Calculated properties

otherwise H-terminated Si(110), band of the torsion of SiH bonded to Ge (mixed with the bend of H bonded to two Si; one mode per cell) at the reacting site after the step SiH3* → SiH* + H2(g) (at two bonded surface atoms (Ge-SiH3 and Ge-H)), simulation cell of 1.3 nm² | PBEsol (remark: not checked against measurements; the product may have lower forms; rough, from few k-points) | infrared intensity (per cell, summed over both in-plane directions): 17 km/mol
fluorinated rutile SnO2(110), with 4.7 terminal F and 4.7 bridging F per nm², etch step *SnF + *O + HF(g) + HF(g) → *SnF-F + *O-H + HF(g) (HF splitting its H-F bond over SnF and O, with a second HF as the proton's relay), 1.29 nm² cell | rev-vdW-DF2//r2SCAN+rVV10 (remark: not checked against measurements; a higher saddle may lie on the way; other bonds change too; sensitive to the slab's thickness; the saddle covers only a later part of the step) | overall barrier (largest rise from any state to a later one, desorption included): 1.88 eV
the gas-phase reaction Ge(NMe2)3 → Ge(NMe2)2 + NMe2 | CCSD(T)//PBE0-D3(BJ) (remark: not checked against measurements) | bond dissociation enthalpy at 298 K: 100.3 kJ/mol
m-HfO2, H interstitial paired with a F-on-O substitution, O site with Hf coordination number 3 and average bond distance 2.08 Å, supercell moment 0 μB for charge +2, 1 μB for charge +1 | DD-r2SCAN (remark: one charge is never the lowest (negative U); the pair isn't bound at some charges) | mass-weighted displacement ΔQ between the charge states (+2/+1): 2.48 amu^½ Å | largest displacement of an atom between the charge states (+2/+1): 0.20 Å
amorphous In-Ga-Zn-O (In:Ga:Zn = 10:1:1), In atom (bonded to 6 O; 3.34 Å from the defect) at an O vacancy holding one H (charge -1; as H on metal; the missing O was bonded to 3 In; nearest metals In at 2.1 Å, In at 2.2 Å, In at 2.3 Å, In at 2.6 Å and In at 3.6 Å) | LAK on r2SCAN geometries (remark: such values missed their lab check, which had only other elements; a learned potential made the glass; it may ionize in a larger cell; metals trap two of the electrons, and in HSE06 such forms are almost never as stable as charge +1; the sign means little, as η is near 1) | quadrupole coupling C_Q of ¹¹⁵In: 120 MHz
gaseous MnO2, name: manganese dioxide | ωB97M-V//ωB97X-D3(BJ) | change in the anion's energy on relaxing from the neutral's geometry: -0.26 eV
polar orthorhombic (Pca21) HfO2 with Ca on 3.12% of the cation sites and compensating vacancies on 1.56% of the O sites, (111) film at +2% biaxial strain, one quasi-random Hf31CaO63 cell, uniform polarization reversal with the polar and spacer layers swapping roles | LDA (remark: not checked against measurements; the band's highest image may be no saddle; another path to the same state is lower) | switching barrier: 98.5 meV per formula unit
the gas-phase dissociative ionization e⁻ + SiS → Si⁺ + S + 2 e⁻ | PBE0-D3(BJ)//ωB97X-D3(BJ) (remark: not checked against measurements) | thermochemical threshold energy at 0 K: 14.35 eV
wurtzite AlN in P63mc, interstitial C, net spin 1 μB at charge -1 and 0 μB at charge -2, in a metastable form at charge -2 | r2SCAN (remark: such values missed their lab check) | emission width at 0 K (hole capture at charge -2): 0.55 eV
the aqueous cleavage of the Si-N bond of Si(NH2)3-NH2 (a cluster model of silicon nitride) by HF with H3O⁺, 3 further explicit waters, etchant at 1 mol/L, its parts already together, associative path | ωB97M-V/SMD//B3LYP-D4 (remark: this method missed its lab check) | Gibbs energy of the product complex relative to the separated reactants (25 °C): -214.1 kJ/mol
wurtzite GaN alloyed with Li and Ti at 2.08% and 4.17% of the cation sites, respectively, cell and ions relaxed to zero stress, single Ga45Ti2LiN48 SQS cell | PBEsol (remark: not checked against measurements) | static permittivity perpendicular to c (at fixed strain): 10.57 | static permittivity along c (at fixed strain): 11.90
0.25 ML O(hcp)/Ru(0001)-(2×2), O atom (bonded to C, and to Ru of the surface) of intact adsorbed HCOOH, adsorption density 0.99 nm⁻² | r2SCAN+rVV10 | bond length O-C: 1.23 Å | bond length O-Ru (to the surface): 2.15 Å | height above the adsorbate-free surface's top heavy atom: 1.0 Å
gas-phase dissociation NbEtCl4 → NbCl4 + C2H5 | r2SCAN-D4//ωB97X-D3(BJ) (remark: not checked against measurements) | bond dissociation energy at 0 K: 1.51 eV
H-covered Si(001)-2×1, reaction GeH3SiH3(g) + H* → SiH3* + GeH4(g) (exchange with a surface group; the two bonds swap partners) at a surface Ge atom next to Ge, 2.36 nm² cell | rev-vdW-DF2//r2SCAN+rVV10 (remark: not checked against measurements) | activation barrier (from the adsorbed state): 2.02 eV | transition-state energy (relative to the separated reactants): 1.67 eV | reverse barrier (from the adsorbed products): 2.13 eV | overall barrier (largest rise from any state to a later one, desorption included): 2.02 eV
monoclinic HfO2(010) between Pt(111) electrodes, Hf atom (bonded to 7 O at 2.00 to 2.27 Å; 5.2 Å into the monoclinic HfO2(010) from the electrode's outer plane) in a stack | PBEsol ΔSCF on r2SCAN geometries (remark: atoms' shifts narrowly missed their lab check; one small model of the interface; the oxide's binding energies are probably too high) | difference of the Hf 4f binding energy from that of gaseous HfF4 (the solid's counted from the Fermi level, and the gas's from the vacuum level): -8.88 eV
amorphous indium zinc oxide with an atomic In:Zn ratio of 1:2, O atom (bonded to 3 In and 1 Zn; 2.71 Å from the defect) at an O vacancy (charge 0; the missing O was bonded to 4 In; nearest metals In at 1.7 Å, In at 1.8 Å, In at 2.5 Å, Zn at 2.9 Å and In at 2.9 Å) | r2SCAN (remark: not checked against measurements; a learned potential made the glass; includes a lasting rearrangement of the glass; with the core hole its sign may differ) | initial-state O 1s binding-energy shift (relative to its element's mean in the defect-free film): 0.05 eV | initial-state O 1s binding-energy shift (relative to the same atom without the defect): -0.14 eV